First-principles data

PaInNaBr6 (space group P-31c, trigonal) was studied in HSE, where its calculated bandgap energy equals 3.13 eV.